First-principles data

Within the RPA on the bulk modulus (on r2SCAN's orbitals), Sc2ZnN (space group Cmcm, No. 63) is found to have a RPA bulk modulus of 113 GPa. Within PBEsol, the (10-10) surface plane of Zr2PbC (space group P63/mmc, No. 194) is found to have an E_vac − EF of 3.72 eV. Within r²SCAN, RuAsP (space group P2/m) is found to have a magnetic moment of 0.00 Bohr magnetons per atom. Lu3Th (space group P63/mmc, No. 194) was studied in r²SCAN, where its atomic volume equals 30.3 A^3/atom. CaVO2 (space group R-3m, No. 166) was studied in r2SCAN+U, where its formation energy equals -2.71 eV atom⁻¹. In the lab, In2O3 (Ia-3) shows a band gap of 2.61 eV. corundum-type indium oxide (space group R-3c, No. 167) was studied in HSE06, where its calculated direct band gap equals 2.80 eV. In the lab, SrCO3 (Pnma) shows a formation enthalpy of -1220.1 kJ/mol, or -2.5291 eV/atom (298 K). Within r²SCAN, strontianite (strontium carbonate) (space group Pnma, No. 62) is found to have a formation energy of -2.46 eV atom⁻¹. Within r2SCAN+rVV10, the (111) surface plane of NaCl-type tin telluride is found to have a surface formation energy of 0.39 J m-2. Al2VO5 (space group Cmcm, No. 63) was studied in spin-polarised G0W0 from HSE06 (with r2SCAN+U's spin-orbit coupling added), where its energy separation between spin-up and spin-down conduction band minima from one-shot GW on HSE06 with spin-orbit interaction equals 0.68 eV, its fundamental gap from one-shot GW on top of HSE06 including spin–orbit effects equals 2.82 eV and its onset of unoccupied d states measured from EC (G0W0+SOC, HSE06 starting point) equals 0.00 eV. MgGaAlS4 (space group I-4, No. 82) was studied in AFQMC on the volume (with the RPA's size correction), where its AFQMC bulk modulus equals 44.6 GPa, its volume from auxiliary-field quantum Monte Carlo equals 21.79 A^3/atom and its volume correction ΔV/V from AFQMC equals -1.6 %. As measured, HfO2 (phase not stated) has a smallest direct gap of 5.9 eV. hafnium oxide (space group P42/nmc, No. 137) was studied in HSE06, where its calculated direct band gap equals 6.44 eV. Sc3Se4 (space group Cmmm, No. 65) was studied in r²SCAN, where its ρ_calc equals 4.69 g/cm^3, its decomposition energy ΔEd (compound minus competing phases) equals -9 meV/atom, its cohesive energy Ec equals 5.13 eV atom⁻¹ and its density of states at the Fermi level equals 0.29 per eV per atom. Within PBEsol+U+V, monoclinic CuMnO2 (element: Mn) is found to have an average linear-response Hubbard U of 7.40 eV, a metal–ligand Hubbard ⟨V⟩ (LR) of 1.15 eV and a d character of the VBM (PBEsol+U+V) of 75 %. Within r²SCAN, Ho6CoPb2 (space group P-62m) is found to have an atomic volume of 26.9 A^3/atom. Pd8In (space group I4/mmm, No. 139) was studied in r²SCAN, where its formation energy equals -0.23 eV atom⁻¹. ScCoAl (space group Cmcm, No. 63) was studied in r²SCAN, where its magnetic moment equals 0.00 Bohr magnetons per atom. Within r2SCAN+U, CaCoF6 (space group P-1, No. 2) is found to have a bulk modulus B0 of 23 GPa. MnSnF6 (space group R-3, No. 148) was studied in r2SCAN+DMFT at 600 K, paramagnetic, where its maximum instantaneous local moment along a single axis (DMFT) equals 4.92 μB, its largest long-lived local moment along one axis in paramagnetic DMFT equals 4.92 μB and its DMFT band gap in the paramagnetic phase equals 3.62 eV. HfMoO4 (space group Cmmm, No. 65) was studied in r2SCAN0, where its atomic volume equals 11.9 A^3/atom. Li5AlH8 (space group Cmmm, No. 65) was studied in r²SCAN, where its ρ_calc equals 0.91 g/cm^3, its decomposition energy ΔEd (compound minus competing phases) equals 12 meV/atom and its cohesive energy Ec equals 2.52 eV atom⁻¹. The (11-23) surface plane of Au7Tl2 (space group R-3m, No. 166) was studied in r²SCAN, where its surface formation energy equals 0.61 J m-2. Within HSE06, Cs2AgMnCl6 (space group I4/mmm, No. 139) (remark: the magnetic order is undecided) is found to have a magnetic moment of 0.00 Bohr magnetons per atom. BGGSe (space group P1, No. 1) (gap: HSE06, wavelength: 589, thickness: 500) was studied in r²SCAN, where its calculated Kane parameter Ep for the transition across the lowest direct bandgap equals 2.96 eV. Within r²SCAN, the (111) surface plane of Mn23B6 (space group Fm-3m, No. 225) is found to have a surface formation energy of 1.94 J m-2.